- V_OH defect (one H inside an O vacancy) in amorphous InGaZnO4, In–H–In bridge in charge state -1, bonds of 1.79 and 2.30 Å, min. H···O separation 2.61 Å: DFT (r2SCAN) (remark: a learned potential made the glass; this method's wavenumbers just missed their lab check) highest hydrogen mode frequency, harmonic 1518 cm^-1, H Bader charge -0.44 e